ZnCdS$_{2}$ in Pm was studied in DFT-HSE06, where its mixing energy relative to CdS and ZnS in the R3m structure equals 13.57 meV per atom.